amorphous SiO2 with 4.1 OH per nm², band of the O-H stretch of hydrogen-bonded OH bonded to Si (the 3rd highest in wavenumber of 3 such; one mode per cell) at the reacting site after the step O-H* + SiMe3(OMe) → O-SiMe2(OMe)* + CH4, 1.5 nm² cell by r2SCAN+rVV10 (remark: such values missed their lab check in r2SCAN+rVV10; one small patch, and a learned potential made the glass; the product may have lower forms) -> harmonic vibrational frequency 3189 cm-1, harmonic frequency ω of the deuterated analog (D for H) 2333 cm-1
zircon-type ZrSiO4, interstitial H neighboring an Y atom occupying a Zr lattice site (H_i–Y_Zr), charge 0, C1 symmetry, local vibrational mode: the 3rd highest of 4, in a phonon gap by PBEsol at r2SCAN's lattice (remark: its lab check passed, but had no case like this; the structure may be metastable in r2SCAN) -> harmonic frequency 791 cm-1
pristine Mo(110), band of the rock of CH3 bonded to In (2 modes per cell) at the reacting site after the step InMe3 → InMe2* + Me*, cell area 1.1 nm² by r2SCAN+rVV10 (remark: such values missed their lab check in r2SCAN+rVV10; the product may have lower forms) -> intensity-weighted mean harmonic frequency 685 cm-1, harmonic frequency ω of the deuterated analog (D for H) 518 cm-1
AlN(10-10) with NH2 and H coadsorbed one per site on all first-layer Al and N atoms respectively, band of the antisymmetric N-H stretch of NH2 bonded to Hf (2 modes per cell) at the reacting site before the step N-H* + N-Hf(NH2)3* → (N)2Hf(NH2)2* + NH3 (earlier: HfCl4 binds at N-H and loses Cl as HCl, then NH3 replaces the grafted group's Cl with NH2, releasing HCl (three times)), cell area 0.9 nm² by rev-vdW-DF2 -> intensity-weighted mean harmonic frequency 3467 cm-1
NH2/NH-terminated β-Si3N4(0001) (6.0 NH2 nm⁻², 6.0 NH nm⁻²), band of the antisymmetric Mo-F stretch of F bonded to Mo (mixed with the motion of the slab's own bonds; 2 modes per cell) at the reacting site after the step N-H* + MoF6 → N-MoF5* + HF, cell area 1.5 nm² by rev-vdW-DF2 (remark: such values missed their lab check in r2SCAN+rVV10; other bonds also changed, which the equation doesn't show; the product may have lower forms; less sure, as it couples to atoms that were held) -> intensity-weighted mean harmonic frequency 598 cm-1
Si(100)-(2×1), with one H on each dimer atom, band of the rock of CH3 bonded to O (4 modes per cell) at the reacting site after the step Si-H* + SiPh(OMe)3 → Si-SiPh(OMe)2* + MeOH, 1.2 nm² cell by r2SCAN+rVV10 (remark: the product may have lower forms) -> intensity-weighted mean harmonic frequency 1196 cm-1, harmonic frequency ω of the deuterated analog (D for H) 923 cm-1
pristine Ru(0001), band of the C-H stretch of CH3 bonded to two Ru (the higher in wavenumber of 2 such; one mode per cell) at the reacting site after the step AlMe3 → AlMe2* + Me*, cell area 1.0 nm² by rev-vdW-DF2 (remark: such values missed their lab check in r2SCAN+rVV10; the product may have lower forms) -> harmonic vibrational frequency 2894 cm-1
o-HfO2 (No. 29), C atom occupying an O lattice site neighboring a C atom occupying an O lattice site (CO–CO), charge +2, at a 4-fold site of O, C1 symmetry, local vibrational mode: the only one, mainly a stretch of C-C by PBEsol at r2SCAN's lattice (remark: its lab check passed, but had no case like this) -> harmonic frequency 1797 cm-1
wurtzite ZnO (No. 186), Zn vacancy neighboring a S atom occupying an O lattice site (VZn–SO), charge 0, Cs symmetry, further mode above the host's phonon bands: the 3rd highest of 3, largest on an O with 3 Zn as neighbours by r2SCAN -> harmonic frequency 611 cm-1
pristine Rh(111), band of the umbrella of CH3 bonded to C (mixed with the antisymmetric deformation of CH3 bonded to C; one mode per cell) at the reacting site before the step Et* + H* → C2H6 (earlier: C2H6 dissociates at a bond to H), cell area 1.0 nm² by PBEsol (remark: such values missed their lab check in r2SCAN+rVV10) -> harmonic vibrational frequency 1350 cm-1
diamond-cubic Ge, substitutional N neighboring substitutional Ga (NGe–GaGe), at the measured lattice, charge 0, C3v symmetry, local vibrational mode: the 2nd highest of 2 by r2SCAN -> harmonic frequency 397 cm-1, harmonic wavenumber for a supercell of 64 lattice sites with single-k-point sampling 402 cm-1, harmonic frequency ω with nitrogen-15 substituted for the defect's nitrogen-14 atom 385 cm-1
zinc-blende ZnS(110), with one H2S for each top Zn, a third of them split into SH and H, band of the rock of SH2 bonded to Zn (mixed with the wag of SH2 bonded to Zn; the higher in wavenumber of 2 such; one mode per cell) at the reacting site after the step S-H* + MoO2Cl2 → S-MoO2Cl* + HCl, 1.2 nm² cell by PBEsol (remark: the product may have lower forms) -> harmonic vibrational frequency 685 cm-1
amorphous InGaZnO4 slab bearing 6.9 OH per square nanometer of surface, band of the antisymmetric C-H stretch of CH3 bonded to Sn (4 modes per cell) at the reacting site after the step O-SnMe3* + H2O → O-SnMe2(OH)* + CH4 (earlier: SnMe4 binds at O-H and loses Me as CH4), cell area 1.2 nm² by r2SCAN+rVV10 (remark: such values missed their lab check in r2SCAN+rVV10; one small patch, and a learned potential made the glass; the product may have lower forms) -> intensity-weighted mean harmonic frequency 3135 cm-1, anharmonic vibrational frequency in the Morse approximation 3007 cm-1, harmonic frequency ω of the deuterated analog (D for H) 2324 cm-1
α-GaN, Ga vacancy neighboring a S atom occupying a N lattice site (VGa–SN), charge -2, Cs symmetry, local vibrational mode: the 2nd highest of 4, in a phonon gap by RPBE at r2SCAN's lattice (remark: its lab check passed, but had no case like this) -> harmonic frequency 394 cm-1
hydroxylated α-Al2O3(0001), with 15.3 bridging OH per nm², band of the Al-O stretch of OH bonded to two Al (3 modes per cell) at the reacting site after the step O-H* + HfBr4 → O-HfBr3* + HBr, 1.4 nm² cell by r2SCAN+rVV10 (remark: such values missed their lab check in r2SCAN+rVV10; the product may have lower forms; less sure, as it couples to atoms that were held) -> intensity-weighted mean harmonic frequency 702 cm-1
zincblende InP (No. 216), Si atom occupying an In lattice site (SiIn), charge +1, Td symmetry, local vibrational mode: the 2nd highest of 2 found about its light atoms, 3-fold degenerate, in a phonon gap by HSE06 at r2SCAN's lattice (remark: its lab check passed, but had no case like this; further local modes may be missing) -> harmonic wavenumber for a supercell of 64 lattice sites with single-k-point sampling 210 cm-1